Computed values

At the r2SCAN+rVV10 level, Al0.63B0.17Zr0.12Si0.08O0.8N0.533 glass (remark: a learned potential made the glass) shows a volumetric mass density of 3.361 g/cm^3, a Young's modulus (Y) of 151 GPa, an average number of nearest neighbors per cation of 4.30, an average bond distance of 1.845 Å and a formation energy of -2.34 eV atom⁻¹.

At the r2SCAN+rVV10 level, amorphous Bi65Pb25Ti10 oxide (remark: a learned potential made the glass) shows a volumetric mass density of 7.962 g/cm^3, a Young's modulus (Y) of 37.1 GPa, an average number of nearest neighbors per cation of 4.72, an average bond distance of 2.242 Å and a formation energy of -1.51 eV atom⁻¹.

At the r2SCAN+rVV10 level, 60Al2O3-40MgO glass (mol%) (remark: a learned potential made the glass) shows a volumetric mass density of 3.019 g/cm^3, a Young's modulus (Y) of 138 GPa, an average number of nearest neighbors per cation of 4.51, an average bond distance of 1.854 Å and a formation energy of -3.16 eV atom⁻¹.

At the r2SCAN+rVV10 level, amorphous Hf57Al26Ba17 oxynitride with 29% N (remark: a learned potential made the glass) shows a volumetric mass density of 7.300 g/cm^3, a Young's modulus (Y) of 110 GPa, an average number of nearest neighbors per cation of 5.53, an average bond distance of 2.211 Å and a formation energy of -2.90 eV atom⁻¹.

At the r2SCAN+rVV10 level, 56.8Al2O3-30.5SiO2-12.7Bi2O3 glass (mol%) (remark: a learned potential made the glass) shows a volumetric mass density of 4.184 g/cm^3, a Young's modulus (Y) of 113 GPa, an average number of nearest neighbors per cation of 4.63, an average bond distance of 1.891 Å and a formation energy of -2.90 eV atom⁻¹.

According to r2SCAN+rVV10, Hf0.54Mg0.38Sr0.08O1.405N0.09 glass (remark: a learned potential made the glass) has a volumetric mass density of 7.224 g/cm^3, a Young's modulus (Y) of 130 GPa, an average number of nearest neighbors per cation of 5.74, an average bond distance of 2.130 Å and a formation energy of -3.31 eV atom⁻¹.

At the r2SCAN+rVV10 level, 62.1SnO2-13In2O3-14.7ZnO-10.2HfO2 glass (mol%) (remark: a learned potential made the glass) shows a volumetric mass density of 6.736 g/cm^3, a Young's modulus (Y) of 114 GPa, an average number of nearest neighbors per cation of 5.66, an average bond distance of 2.085 Å and a formation energy of -1.92 eV atom⁻¹.

At the r2SCAN+rVV10 level, 77ZnO-14.9Ga2O3-8SnO2 glass (mol%) (remark: a learned potential made the glass) shows a volumetric mass density of 5.537 g/cm^3, a Young's modulus (Y) of 95.4 GPa, an average number of nearest neighbors per cation of 4.35, an average bond distance of 1.966 Å and a formation energy of -1.70 eV atom⁻¹.

According to r2SCAN+rVV10, amorphous In31Sn29Zn21Hf19 oxide (remark: a learned potential made the glass) has a volumetric mass density of 7.137 g/cm^3, a Young's modulus (Y) of 125 GPa, an average number of nearest neighbors per cation of 5.58, an average bond distance of 2.093 Å and a formation energy of -2.15 eV atom⁻¹.

According to r2SCAN+rVV10, 76Ta2O5-24Sc2O3 glass (mol%) (remark: a learned potential made the glass) has a volumetric mass density of 7.204 g/cm^3, a Young's modulus (Y) of 101 GPa, an average number of nearest neighbors per cation of 5.91, an average bond distance of 2.011 Å and a formation energy of -3.18 eV atom⁻¹.

At the r2SCAN+rVV10 level, 61.3Al2O3-38.7ZrO2 glass (mol%) (remark: a learned potential made the glass) shows a volumetric mass density of 3.829 g/cm^3, a Young's modulus (Y) of 150 GPa, an average number of nearest neighbors per cation of 5.06, an average bond distance of 1.907 Å and a formation energy of -3.32 eV atom⁻¹.

According to r2SCAN+rVV10, As5Se86Te9 glass (remark: a learned potential made the glass) has a volumetric mass density of 4.374 g/cm^3, a Young's modulus (Y) of 12.6 GPa, an average coordination number Z of 2.09, an average bond distance of 2.416 Å and a formation energy of 0.0846 eV atom⁻¹.

At the r2SCAN+rVV10 level, Hf0.77Si0.15Zr0.08O0.959N0.694 glass (remark: a learned potential made the glass) shows a volumetric mass density of 8.632 g/cm^3, a Young's modulus (Y) of 149 GPa, an average number of nearest neighbors per cation of 5.67, an average bond distance of 2.087 Å and a formation energy of -2.70 eV atom⁻¹.

According to r2SCAN+rVV10, 61.5HfO2-35.9SrO-2.6Sc2O3 glass (mol%) (remark: a learned potential made the glass) has a volumetric mass density of 7.271 g/cm^3, a Young's modulus (Y) of 105 GPa, an average number of nearest neighbors per cation of 6.24, an average bond distance of 2.266 Å and a formation energy of -3.60 eV atom⁻¹.

At the r2SCAN+rVV10 level, amorphous Sn43Zn30Al14Ga13 oxide (remark: a learned potential made the glass) shows a volumetric mass density of 5.830 g/cm^3, a Young's modulus (Y) of 117 GPa, an average number of nearest neighbors per cation of 5.10, an average bond distance of 1.998 Å and a formation energy of -1.93 eV atom⁻¹.

At the r2SCAN+rVV10 level, amorphous Hf71Al16Ta8Zr5 oxide (remark: a learned potential made the glass) shows a volumetric mass density of 8.434 g/cm^3, a Young's modulus (Y) of 147 GPa, an average number of nearest neighbors per cation of 6.11, an average bond distance of 2.063 Å and a formation energy of -3.59 eV atom⁻¹.